| Formula | Space group | System | Functional | Remark | Result |
|---|---|---|---|---|---|
| CoNb3S6 | P6322, No. 182 | - | BEEF-vdW | doubtful: a missing or small moment may come from starting with too little spin, or none | DOS within ~0.4 eV of EF 0.516 states/eV per atom |
| (100) Mg2Cd3Se2Te3 surface | I-4m2, No. 119 | 8.9 Å thick | optPBE-vdW | doubtful: it includes the strain energy of another functional's geometry | γ_surf 0.39 J/m2 |
| MoSi3C4 | Cm | (010) surface, 4.6 Å film | DFT-PBEsol | - | WF 4.79 eV |
| (110) RhZnSb surface | F-43m, No. 216 | 8.6 Å thick | DFT (LDA) | doubtful: it includes the strain energy of another functional's geometry | γ_surf 1.16 J/m2 |
| Rb2K2LiAgAs2 | P-1, No. 2 | - | DFT-r2SCAN | - | shear modulus (VRH average) 10.08 GPa; Hill-averaged Young's modulus 25.85 GPa; Voigt-Reuss-Hill Poisson ratio ν_VRH 0.283; longitudinal wave velocity of the polycrystalline aggregate 3.130 km/s; S-wave velocity of the polycrystalline material 1.722 km/s; elastic Debye temperature θD 181.2 K |
| (11-20) Y2AuCuSi2 surface | P-6m2, No. 187 | 4.2 Å thick | r2SCAN+SOC | - | computed band gap Eg 0.36 eV |
| NiSn | P6/mmm, No. 191 | - | DFT-PBEsol | - | DOS within ~0.2 eV of EF 0.609 states/eV per atom |
| Au3Cd5 | C2/c, No. 15 | substitutional Zn on the Cd site (6-fold site), 1 of 20 replaced | optPBE-vdW | - | DOS within ~0.4 eV of EF 0.260 states/eV per atom |
| Zr4AuGe | P4/mcc | (101) surface, 6.3 Å film | SCAN+rVV10 | doubtful: it includes the strain energy of another functional's geometry | γ_surf 1.98 J/m2 |
| CuIn4 | P4/nbm, No. 125 | - | DFT-PBEsol | - | enthalpy of formation 0.02 eV atom⁻¹ |
| BaSrO2 | P-6m2, No. 187 | - | r2SCAN+D3(BJ) | doubtful: it includes the strain energy of another functional's geometry | enthalpy of formation -2.91 eV atom⁻¹ |
| MgLa2RhO6 | P21/c | (010) surface, 8.4 Å film | DFT-PBEsol | - | γ_surf 1.39 J/m2 |
| Cd4ZnTe5 | I-4 | (100) surface, 20.2 Å film | DFT-HSE06 | - | mean nearest-neighbour (NN) spacing 2.722 Å; film thickness t from the outermost nuclear positions 19.91 Å; minimum interatomic distance 2.564 Å |
| Mg2Cd3STe4 | Cm, No. 8 | substitutional Sb on the Mg site, 1 of 6 replaced | DFT-r2SCAN | - | computed widest DOS gap near the Fermi level EF 0.691 eV; computed occupied-unoccupied gap 0.691 eV |
| In4PAsSb2 | P3m1, No. 156 | substitutional Te on the As site, 1 of 4 replaced | MACE-MPA-0+D3(BJ) (machine-learned potential) | - | substitution energy 0.01 eV |
| V2Cr2GaSe8 | Imm2 | - | PBEsol+DMFT | - | largest screened d-shell local moment in the paramagnetic phase 3.146 Bohr magnetons; maximum instantaneous local moment of a d shell 3.391 Bohr magnetons |